Calculations on neutral F at an interstitial site (F_i) in Cs2MgCdP2 (space group P-4m2, #115) (24-atom cell, from the pure elements) with PBEsol yield a formation energy of -3.33 eV.